{"compound": "Hf4WCN4", "space_group": "I4mm", "method": "r²SCAN", "formation energy [eV per atom]": -1.43}
{"compound": "C4O2S4", "space_group": "P21/c", "method": "SCAN", "remark": "doubtful: it includes the strain energy of another functional's geometry", "formation energy [eV per atom]": -0.21}